Calculated properties

Formula, Symmetry, Case, Theory, Remark, Engineering shear strain at the peak stress [%]
tin disulfide (SnS2), P-3m1, "1T phase, slip plane (0001), shear direction [-1100], remaining stresses relaxed to zero", optB88-vdW, "not checked against measurements; the indices depend on the axes' setting, which may be turned 180° about c from the usual one", 12.2